First-principles data

formula, symmetry, case, method, remark, CBM effective mass [m0], experiment
WSTe, P-3m1, "atomically thin sheet, 3L", PBE, doubtful: the gap is so narrow that the bands may be inverted, 0.70, -
PtAsF, P3m1, -, GLLB-SC, -, 0.71, -
Ga4AlP3Sb2, Cm, -, PBE, doubtful, 0.06, -
Mo4Se5S3, Cm, -, PBE+D3(BJ), doubtful, 0.60, -
BaSrZr2O6, I4mm, -, PBE, -, 0.61, -
zincblende CdTe, -, -, PBEsol, -, 0.04, electron mass = 0.111 m_e
Hf2TiS6, C2/m, "atomically thin sheet, 1-layer slab", r2SCAN+D3(BJ), -, 0.56, -
Ge3C5, P-43m, -, rSCAN, -, 0.32, -
Sn5ZnO6, Pm, "atomically thin sheet, 2L", r2SCAN, -, 0.63, -
Al2InGa2P3As2, Cm, -, r2SCAN, -, 0.12, -
Sc5InN6, Cmmm, -, PBE, -, 0.27, -
FeC2N2Te2, C2/m, -, rev-vdW-DF2, doubtful, 0.56, -